DFT results

r²SCAN run on amorphous InGaZnO4 (cooled at 270 K/ps), In atom (neighbours O at 2.07, 2.12, 2.14 and 2.16 Å; nearest metal Zn at 2.96 Å; 2.42 Å from the defect) at an O vacancy (charge +1; the missing O was bonded to 1 In, 1 Ga and 2 Zn; nearest metals Ga at 1.7 Å, In at 2.4 Å, Zn at 2.4 Å, Zn at 2.9 Å and Zn at 3.4 Å) (remark: a learned potential made the glass; the structure isn't a minimum in HSE06; this form is never the stable one in HSE06) finished: net s spin on the atom (in its PAW sphere) = 0.010 electrons, net p spin on the atom (in its PAW sphere) = 0.012 electrons, net d spin on the atom (in its PAW sphere) = 0.007 electrons